{"compound": "protolytic elimination of HCl from Ta(CH3)3(NH2)Cl + NH3 to form Ta(CH3)3(NH2)2 in the gas phase", "method": "ωB97M-V//ωB97X-D3(BJ)", "remark": "this method missed its lab check on transition metals' reaction enthalpies", "enthalpy of reaction at 298 K [kJ mol⁻¹]": 86.0, "ΔrG(100 °C, 1 bar) [kJ mol⁻¹]": 93.7, "ΔrG(200 °C, 1 bar) [kJ mol⁻¹]": 95.3, "ΔrG(300 °C, 1 bar) [kJ mol⁻¹]": 96.5, "ΔrG(400 °C, 1 bar) [kJ mol⁻¹]": 97.6}
{"compound": "4H-SiC", "space_group": "P63mc", "system": "S on C's site next to a vacancy of C, 4H polytype, charge +2, on the C site with 4 Si at 1.89 Å and the C site with 4 Si at 1.88 to 1.90 Å", "method": "r2SCAN meta-GGA", "remark": "such values missed their lab check; the frozen core may make Si's shifts 10 to 20% too large", "initial-state Si 2p BE shift vs. pristine bulk (one atom, 1.4 Å from defect center) [eV]": 1.26, "initial-state Si 2p core-level binding energy shift relative to the pristine crystal, averaged over 2 atoms at 2.4 Å from the defect center (lower value of 2 inequivalent site types at that distance) [eV]": 1.04, "initial-state Si 2p core-level shift (CLS, binding-energy scale) from pristine bulk for one atom in the shell 2.4 Å from the defect center, higher in value of the shell's 2 site classes [eV]": 1.32, "initial-state Si 2p BE shift vs. pristine bulk (one atom, 3.2 Å from defect center) [eV]": 0.64, "mean initial-state Si 2p binding energy shift of 2 atoms at 3.3 Å from the defect centre, relative to the pristine crystal [eV]": 1.29}
{"compound": "In interface diffusion at the Rh(111) ∥ α-quartz SiO2(0001) CSL interface (O-terminated)", "system": "surface cell ratio 13:4, misorientation 13.9°, ε1 = -1.5% and ε2 = -1.5% in SiO2", "method": "GGA-PBEsol", "remark": "the same calculation in r2SCAN missed its lab check; an idealized interface; metastable, as the host can rebuild around the defect", "relative energy of the In interstitial or interstitialcy, referenced to the most stable In state there [eV]": 1.23}
{"compound": "monoclinic HfO2 (-111) surface after fluorination (18.3 × 10¹⁴ F atoms/cm²)", "system": "O atom (bonded to C and Si, and to Hf of the surface; one of 2 alike) of intact adsorbed Si(OEt)4, adsorption density 0.76 nm⁻²", "method": "HSE06 ΔSCF on r2SCAN+rVV10 geometries", "remark": "its lab check passed, but had no case like this; the surface is metastable, as it has a lower form; a bond of the surface opens", "BE(O 1s) relative to E_vac of the surface prior to adsorption (single-line experimental calibration) [eV]": 540.04, "O 1s CLS relative to the substrate component [eV]": 2.10}
{"compound": "outward diffusion of C at the Ti(0001) surface", "system": "1.9 C atoms/nm², from its most stable site up to 2.15 Å deep to that on the surface", "method": "RPBE on rescaled rev-vdW-DF2 geometries", "remark": "the same calculation in rev-vdW-DF2 missed its lab check; magnetic, but relaxed without spin", "effective barrier for the overall process, ZPE not included [eV]": 0.94}
{"compound": "aqueous reaction HOCl + H14Si9 (SMILES [SiH2]1[SiH]2[SiH2][SiH]3[SiH2][SiH]1[SiH2][SiH]3[SiH2]2) → HCl + H14OSi9 (SMILES O[Si]12[SiH2][SiH]3[SiH2][SiH]([SiH2][SiH]1[SiH2]3)[SiH2]2)", "system": "pure water as a continuum only, non-dissociated solutes at 1 mol/L", "method": "ωB97M-V/SMD//B3LYP-D4", "remark": "checked against only a few measurements", "reaction free energy at 25 °C [kJ mol⁻¹]": -309.7, "electronic reaction energy [kJ mol⁻¹]": -316.2}
{"compound": "amorphous In-Ga mixed oxide with a molar In-to-Ga ratio of 1:1", "system": "16 O atoms (those within 4 Å of the defect) at an O vacancy holding two H (charge 0; as two H on metals; the missing O was bonded to 3 Ga; nearest metals Ga at 1.6 Å, Ga at 2.1 Å, Ga at 2.4 Å, In at 3.3 Å and Ga at 3.4 Å)", "method": "r2SCAN meta-GGA", "remark": "not checked against measurements; a learned potential made the glass; includes a lasting rearrangement of the glass", "average initial-state O 1s BE shift vs. the same atoms in the defect-free cell [eV]": 0.02}
{"compound": "titanium silicon carbide", "space_group": "P63/mmc", "system": "substitutional Ge impurity at the Ti site, energetically preferred site among the inequivalent ones", "method": "PBEsol on r2SCAN geometries", "remark": "not checked against measurements", "solution energy of Ge relative to bulk Ge and bulk Ti [eV]": 4.59}
{"compound": "clean (100) surface of copper", "system": "O atom (bonded to 2 O) of intact adsorbed O3, adsorption density 0.99 nm⁻²", "method": "r2SCAN+rVV10", "remark": "at best metastable, as a reacted form is lower", "shortest O–O bond length [Å]": 1.43, "max. O-O bond distance [Å]": 1.44, "height h above the top non-H atom of the adsorbate-free slab [Å]": 2.3}
{"compound": "reaction SiH3Cl* → SiH3* + Cl* on Si-terminated tetragonal MoSi2(112) precovered with 3.6 (Cp) per nm²", "system": "supercell area of 1.65 nm²", "method": "RPBE//rev-vdW-DF2", "remark": "the barrier may be too high, as the path starts above the reactants' lowest state; the layer rearranges into a higher form than its reference, and a lower one may exist; the search may have missed a lower arrangement of the layer", "Ea,app (from the gas-phase reactant) [eV]": 2.10}
{"compound": "interstitial O near the interfaces of HfO2 over SiO2 on Si(110)", "system": "SiO2 on the top face of Si(110), in the amorphous SiO2 0.7 Å from interface 1, 2-fold Si-coordinated at charge 0, 2-fold at charge -2", "method": "HSE06 hybrid DFT", "remark": "one site in one model; one charge is only metastable; its rebonding leaves an atom further out short of a bond; the defect moves or rebonds away from this site; its depth differs with its charge; this method missed its lab check", "Et − Ev (0/-2), Si [eV]": 2.57, "distance of the (0/-2) trap level below EC of Si [eV]": -1.44, "(0/-2) charge transition level above the a-SiO2 VBM [eV]": 6.13, "thermodynamic transition level (0/-2), energy below the conduction band minimum of amorphous SiO2 [eV]": 1.34, "(0/-2) charge transition level above the a-HfO2 VBM [eV]": 5.42, "thermodynamic transition level (0/-2), energy below the conduction band minimum of amorphous HfO2 [eV]": 0.13}
{"compound": "Mg3CdTe4", "space_group": "P-43m", "system": "N on Te's site, an ordered alloy", "method": "DD-RSH-CAM", "remark": "a lower state may be missing; this method missed its lab check on levels", "no-phonon line energy for electron trapping by the defect in charge state 0 [eV]": 2.46, "lattice reorganization energy λ (e⁻ capture, initial q = 0) [eV]": 1.82, "average phonon energy ⟨ħω⟩ for electron trapping at a defect of charge 0 [meV]": 20, "lower-bound estimate of the Huang–Rhys parameter S for electron trapping in charge state 0": 89.1, "classical CC-diagram barrier to nonradiative electron trapping by a defect of charge 0 [eV]": 0.06}